First-principles data

cadmium tin diphosphide chalcopyrite by DFT-r2SCAN -> lattice thermal conductivity along a at 300 K by the Boltzmann equation in r2SCAN 16.98 W/(m K), lattice thermal conductivity along b at 300 K by the Boltzmann equation in r2SCAN 16.98 W/(m K), lattice thermal conductivity along c at 300 K by the Boltzmann equation in r2SCAN 17.71 W/(m K), free path beyond which half of the heat is carried at 300 K by the Boltzmann equation in r2SCAN 334.2 nm, mean lattice thermal conductivity with one isotope of each element at 300 K by the Boltzmann equation in r2SCAN 17.98 W/(m K), share of the heat-carrying phonons' scattering that is by four-phonon collisions at 300 K by the Boltzmann equation in r2SCAN 16.1 %; vs measured: thermal conductivity = 14 W/(m K) (chalcopyrite, 300 K)
BaNb2O6 (space group Pbam) by DFT-HSE06 -> lattice thermal conductivity in its best direction at 300 K by the Boltzmann equation in HSE06 6.33 W/(m K)